Q: What does DFT (r2SCAN) give for V4C7S8 (#147) (wavelength: 555, thickness: 200)?
A: The reflectance at 555 nm is 38 %, the quasi-static Q_LSPR (−ε_1/ε_2) at 555 nm is 0.00, the CIE L* is 68, the a* is -1, the b* value is 13 and the C*_ab is 13.